Calculated properties

Within r²SCAN+rVV10, Na₂SbAsSe₄ (C2, No. 5) is found to have an average volume per atom of 25.7 Å3/atom.
The (0001) surface of Zr5RuSb3 (P63/mcm) was studied in r2SCAN, where its work function φ equals 3.39 eV.
Within r2SCAN, a (001)-oriented surface of CuGa₂AsSe₂ (I-4m2, No. 119) is found to have an E_surf of 0.35 J/m².
ScSnS₃ (R-3, No. 148) was studied in r²SCAN, without spin-orbit coupling, averaged at 300 K, over all directions, where its avg. m_h* equals 0.99 m0.
Within r2SCAN, Pd₅BH₄ (I4/m, No. 87) is found to have a modulus of rigidity of 30 GPa and a Young's modulus of 83 GPa.
BePo (P6₃mc, No. 186) (temperature: 300) was studied in Boltzmann equation in r²SCAN, where its direction-averaged lattice contribution to the thermal conductivity at 300 K from Boltzmann transport theory at the r2SCAN level equals 36.18 W/m-K, its worst-direction phonon thermal conductivity k_ph at 300 K (Boltzmann transport, r2SCAN) equals 35.10 W/m-K, its κ_L,max/κ_L,min at 300 K (r2SCAN, BTE) equals 1.05, its mean fractional phonon linewidth at T = 300 K from r²SCAN Boltzmann transport calculations equals 0.59 % and its coherence fraction κ_C/(κ_P + κ_C) at 300 K from r2SCAN BTE calculations equals 0.08 %.
Within Boltzmann equation in PET-MAD, on a structure that the potential relaxed and DFT didn't, Cd₂Sn₃O₈ (C2/m, No. 12) (temperature: 300) is found to have a κ_C/(κ_P + κ_C) at 300 K (phonon BTE, ML potential) of 3.52 %, a four-phonon scattering rate normalized to the total rate for heat-carrying phonons at 300 K (BTE with MLP force constants) of 5.4 %, a phonon MFP at 50% of cumulative κ_L at 300 K from the Boltzmann transport equation with an MLIP of 67.7 nm, an aa component of the lattice thermal conductivity tensor at 300 K (phonon Boltzmann equation, ML interatomic potential) of 6.63 W/m-K, a lattice contribution to the thermal conductivity along b at 300 K (Boltzmann transport, ML interatomic potential) of 8.67 W/m-K and a lattice thermal conductivity κ_L in the c direction at 300 K from the phonon BTE with a machine learning interatomic potential of 10.52 W/m-K.
TaNbO₃F₃ (Cc, No. 9) was studied in r²SCAN, from the Fermi surface, where its average plasma frequency ω_p equals 2.42 eV.